{"compound": "InGaZnO₄ (amorphous)", "system": "Zn atom (neighbours O at 1.92, 1.94, 1.97 and 2.01 Å; nearest metal Zn at 2.72 Å), pristine structure from quench run 3", "method": "LAK ΔSCF on r2SCAN geometries", "remark": "not checked against measurements; a learned potential made the glass", "Zn 2p XPS binding energy shift vs. the mean over Zn atoms in the defect-free film [eV]": 0.21}